Calculated properties

| crystal | space group | functional | result |
|---|---|---|---|
| RbScP2S6 | Fdd2, #43 | r²SCAN+rVV10 shifted to the HSE06 gap | n_∞ 2.09; electronic part of the relative permittivity (ε_el) 4.35; optical constant n at 589 nm 2.18; double refraction at long wavelengths 0.135; birefringence Δn at 589 nm 0.161; V_d 14 |
| silver plutonium chloride (Ag2PuCl6) | P2_1/c, #14 | r²SCAN+rVV10 | Ag magnetic moment -0.03 Bohr magnetons; Pu magnetic moment 3.96 Bohr magnetons |